Calculated properties

* Mn2GeI6, neutral manganese-on-germanium antisite defect in a sheet, 36-atom cell: r²SCAN (remark: not the ground state) E_vac − E_CBM 3.6 eV
* Y2C electride [R-3m], (10-11) surface, 12.2 Å film: WC (remark: doubtful: it includes the strain energy of another functional's geometry) surface energy σ 1.4 J m⁻²
* Ta5W [Cmmm], (010) surface, 13.9 Å film: BEEF-vdW calculated band gap 0.0 eV
* HfTiN2(001) surface [I41/amd], 8.7 Å film: HLE17 (remark: doubtful: the run may have ended in a false, metastable or unconverged electronic or spin state) average DOS within approximately ±0.2 eV of the Fermi level 0.496 states/eV per atom
* Al2S2Se [I41md]: PET-MAD-S 1.6 (machine-learned potential) V/N 25 Å³/atom
* Ag2Cu3 [I4/mmm]: HSE06 calculated band gap 0.0 eV
* Ni3CuSn3(010) surface [Cm], 8.1 Å film: LDA calculated band gap 0.0 eV
* MgScIr2Ga2(11-20) surface [P-3m1], 6.5 Å film: HSE06 calculated band gap 0.0 eV